Calculations on the 13 O atoms (those within 4 Å of the defect) at interstitial H (charge -1; as H on metal; nearest metals Ga at 1.7 Å, Zn at 1.7 Å, Ga at 2.5 Å, Zn at 2.7 Å and Ga at 3.0 Å) in non-crystalline In–Ga–Zn oxide with [In]:[Ga]:[Zn] = 1:2:1 with DFT-r2SCAN (remark: not checked against measurements; a learned potential made the glass; usually not the lowest form at this charge; includes a lasting rearrangement of the glass; without the cell's charged background, about 0.2 eV higher per unit of positive charge) yield an average initial-state O 1s BE shift vs. the same atoms in the defect-free cell of 0.20 eV.
With r²SCAN+rVV10, we obtain for an Al atom (bonded to 2 C, and to 3 Cu of the surface) of intact adsorbed AlHMe2 on bare (111)-oriented copper surface (1.14 nm⁻² coverage) a r(Al-C) of 1.97 angstrom, a d_min(Al_ads–Cu_surf) of 2.49 angstrom, a longest Al–Cu bond length to the surface of 2.66 angstrom and a vertical offset Δz from the highest non-H atom of the pre-adsorption surface of 2.2 angstrom.
Calculations on AlF₂I adsorbed on an aluminum-terminated γ-TiAl(110) slab with optB88-vdW//rev-vdW-DF2 (remark: the same calculation in rev-vdW-DF2 missed its lab check) yield an energy of adsorption (negative = exothermic) of -2.31 eV and an E_form using solid Al and HF, HI and H₂ gases as references of -6.00 eV.
With ωB97M-V//ωB97X-D3(BJ), we obtain for gaseous SeO (name: selenium monoxide) (remark: not checked against measurements) a vertical ionisation energy (VIE) of 10.10 eV, an adiabatic ionization energy of 9.99 eV, a vertical first electron affinity of 1.30 eV and an anion VDE of 1.57 eV.
With DFT-r2SCAN, we obtain for B32 LiAl(110) with a flat, clean surface (primitive 2D unit cell of the surface) a Δd12/d12 of 2.7 %.
Calculations on the etch step *IrBr + *Br → IrBr2(g) (the Ir is an adatom, and takes Br from the terrace) on Ir(111) with 3.9 Br per nm² on its terrace (1.02 nm² cell) with r²SCAN+rVV10 (remark: not checked against measurements) yield a reaction energy with the products still adsorbed of -0.10 eV.
With detailed balance with unit sticking on RPBE//rev-vdW-DF2, we obtain for HF(ads) on Mo₅Si₃(110) with Si termination (remark: the same calculation in rev-vdW-DF2 missed its lab check on binding energies) a desorption rate constant at 200 °C, log10(k/s⁻¹) of 13.4, a desorption rate constant at 300 °C, log10(k/s⁻¹) of 13.4 and a desorption rate constant at 400 °C, log10(k/s⁻¹) of 13.3.
With B2GP-PLYP-D3(BJ)//ωB97X-D3(BJ), we obtain for the gas-phase dissociation InEtCl2 → InCl2 + C2H5 (remark: not checked against measurements) a dissociation energy at 0 K of 2.45 eV.